[r2SCAN meta-GGA] ThFe2Co3 (Cmmm): mass per unit volume = 9.76 g/cm3, decomposition energy ΔEd (compound minus competing phases) = 150 meV/atom, cohesive energy (E_coh) = 4.96 eV atom⁻¹, density of states at the Fermi level = 0.71 per eV per atom
[r²SCAN+U] Co5O8 (R-3m): mass per unit volume = 5.44 g/cm3, decomposition energy ΔEd (compound minus competing phases) = 156 meV/atom
[r2SCAN meta-GGA] Pd2Tl2Pb13 (I4/m): mass per unit volume = 11.15 g/cm3, decomposition energy ΔEd (compound minus competing phases) = 52 meV/atom, cohesive energy (E_coh) = 2.92 eV atom⁻¹, density of states at the Fermi level = 0.48 per eV per atom
[r2SCAN meta-GGA] Ba2Rh3CuP4 (C222): mass per unit volume = 6.48 g/cm3, decomposition energy ΔEd (compound minus competing phases) = 40 meV/atom, cohesive energy (E_coh) = 4.73 eV atom⁻¹, density of states at the Fermi level = 0.63 per eV per atom
[DFT (PBE)] Mo2SiS (P-6m2): mass per unit volume = 7.09 g/cm3, decomposition energy ΔEd (compound minus competing phases) = 211 meV/atom, cohesive energy (E_coh) = 5.44 eV atom⁻¹, density of states at the Fermi level = 0.45 per eV per atom
[r2SCAN meta-GGA] TiMo (Fd-3m): mass per unit volume = 7.45 g/cm3, cohesive energy (E_coh) = 5.22 eV atom⁻¹, density of states at the Fermi level = 1.29 per eV per atom
[r²SCAN+U] Cs3MnF6 (I4/mmm): mass per unit volume = 4.44 g/cm3, decomposition energy ΔEd (compound minus competing phases) = 16 meV/atom
[r2SCAN meta-GGA] LiMgF3 (R-3): mass per unit volume = 2.92 g/cm3, cohesive energy (E_coh) = 4.72 eV atom⁻¹